DFT results

La2Pd4GeP3 in P4mm by r2SCAN -> compression modulus 127 GPa
Ba3Al2Sb4 in C2/m by HSE06 -> calculated energy band gap 0.0 eV
Rb3NpO4 in P2/c by r2SCAN+U -> occupation n_4p per Rb atom 5.9, centroid of the occupied Rb 4p PDOS (E_VBM = 0) -11.20 eV, occupation n_6d per Np atom 1.6, centroid of the occupied Np 6d PDOS (E_VBM = 0) -3.44 eV, occupation n_5f per Np atom 3.6, centroid of the occupied Np 5f PDOS (E_VBM = 0) -1.55 eV
Sr2NiRhO5 in Cc by r2SCAN+U -> principal EFG component Vzz at the Ni site -6.06 ×10²¹ V/m², asymmetry parameter of the electric field gradient at Ni 0.87, size of the Ni NMR quadrupolar coupling CQ 23.7 MHz, highest Ni NQR frequency 13.3 MHz, principal EFG component Vzz at the Rh site 8.54 ×10²¹ V/m², asymmetry parameter of the electric field gradient at Rh 0.52